First-principles data

Within PET-OMat-S (machine-learned potential), GdRhP in I41md, no. 109 is found to have a volume per atom of 19 Å3/atom.
Within DFT-PBEsol, Co6CdCu2Si3 in Cmmm, no. 65 is found to have a ρ_calc of 8.445 g/cm^3, a mean nearest-neighbor separation of 2.357 Å, a cell length a of 3.798 Å, a lattice parameter b of 11.41 Å, a c lattice constant of 6.147 Å and an average Cu-site bond length (12 nearest neighbors) of 2.609 Å.
Within hybrid DFT (HSE06), Zn5Hg2Se7 in R3m, no. 160 is found to have a theoretical bandgap of 1.1 eV.
Ga4AlSb5 in Cm (+1.5% uniaxial strain along [0001]) was studied in TPSS, where its theoretical smallest direct gap equals 0.176 eV. In experiments on Al0.2Ga0.8Sb (alloy, F-43m), the band gap is 0.94 eV (300 K, cast ingot, p-type 8.6e17 to 2.8e18 cm-3, optical).
C5H5N3S in P-1, no. 2 was studied in r2SCAN+rVV10, where its enthalpy of formation equals 0.0 eV atom⁻¹.
Within OFR2, CoPtNiSi6 in P3m1, no. 156 is found to have a volume per atom of 14 Å3/atom.
Within MACE-MPA-0 (machine-learned potential), Hf4Ru5Li in P4/mmm, no. 123 is found to have an enthalpy of formation of -0.6 eV atom⁻¹.
Within DFT-PBEsol, Sc2LiCu2 in I4/mmm, no. 139 is found to have a volume per atom of 17 Å3/atom.
γ-TiCu (+1.5% shear strain between [001] and [100]) was studied in MACE-MPA-0 (machine-learned potential), where its ΔE vs. the undeformed cell equals 0.858 meV per atom and its shear stress τ equals 1.272 GPa.
Within DFT (LDA), Heusler FeCo2Ge in Fm-3m, no. 225 (-1% biaxial strain in the (110) plane) (remark: doubtful: the average over energy may be far from the value at the Fermi level itself, and can even change the other way) is found to have an electronic DOS in a window of about ±0.2 eV centered on the Fermi energy of 1.453 states/eV per atom.
Within DFT-PBEsol, K2TlInSb2 in Cm, no. 8 is found to have a Voigt–Reuss–Hill shear modulus of 6.72 GPa, a Hill-averaged Young's modulus of 18.13 GPa, a ν_H of 0.348, a speed of sound (longitudinal, polycrystalline) of 2.425 km/s, a polycrystalline transverse sound velocity of 1.172 km/s and a θ_D from the mean sound velocity of 118.5 K.
Within DFT (r2SCAN), WNb in Cmme, no. 67 is found to have a volume per atom of 17 Å3/atom.
Within BEEF-vdW, TaWAs2 in Imm2, no. 44 is found to have a volume per atom of 17 Å3/atom.
Cu2B2S3Se in Pc was studied in DFT (r2SCAN), where its median optical transition energy equals 5.663 eV.
Within DFT-PBEsol, TaNb3P8 in P1 (+3.6% biaxial strain in the (001) plane, other dimensions held) is found to have a ΔE vs. the undeformed cell of 46.28 meV per atom and an average in-plane stress (tensile positive) of 12.23 GPa.
BiCN2F in Cmcm, no. 63 was studied in DFT (r2SCAN), where its enthalpy of formation equals -0.6 eV atom⁻¹.
Zn2HgTe3 in P1, no. 1 (+1.2% uniaxial strain along [001]) was studied in DFT (r2SCAN), where its ΔE vs. the undeformed cell equals 0.727 meV per atom and its uniaxial stress (tension positive) equals 0.674 GPa.
Within vdW-DF3-opt2, C5H4N2Se2 in P21/m, no. 11 (-1% biaxial strain in the (010) plane) is found to have a volume per atom of 11 Å3/atom.
AgAl2S3I in Cm was studied in vdW-DF-C09 (remark: doubtful: it includes the strain energy of another functional's geometry), where its enthalpy of formation equals -1.0 eV atom⁻¹.
In5PAs4 in Imm2 was studied in PET-OMat-S (machine-learned potential), where its volume per atom equals 29 Å3/atom.
Within MACE-MPA-0 (machine-learned potential), ScTaN2O in P4mm, no. 99 (at 10 GPa) is found to have a volume per atom of 13 Å3/atom.
Within DFT (LDA), CdHgSSe in Ima2 is found to have a volume per atom of 26 Å3/atom.
Within DFT-PBEsol, Fe7Pd in I4/mmm is found to have a K_0 of 177 GPa.
NbHgI4 in C2/m, no. 12 was studied in vdW-DF-cx (remark: doubtful: it relaxed to a cell whose proportions differ from the given one's by over 8%), where its electronic DOS in a window of about ±0.2 eV centered on the Fermi energy equals 0.599 states/eV per atom.